Simulation summary

In the lab, Co2Si (Pnma) at ambient pressure shows a band gap of 0 eV (metallic, no gap). We ran LDA on Co2Si [P63/mmc] (at 3 GPa) and found that its calculated bandgap is 0.0 eV. We ran PBE+D3(BJ) on ordered Ge₀.₅Si₀.₅C [P6̄m2, hexagonal] (+1% strain applied along the [0001] axis) and found that its CBM effective mass is 0.41 m0.